Calculated properties

At the r2SCAN+rVV10 level, an inhibitor layer of (3-aminopropyl)triethoxysilane (bound by APTES + H* → SiC7H18NO2* + C2H6O) on methylated a-SiO2 (SiOCH model) with 2.8 Si-CH3 and 1.4 OH per nm² (1.45 nm² cell) (remark: this method missed its lab check on layers' densities and losses; another form might fill its gaps; one patch of a glass that a learned potential made; the slab may have a lower form; this layer may not form) shows a full-layer coverage, until sites run out or further molecules gain over 0.6 eV less than the first of 0.7 molecules per nm².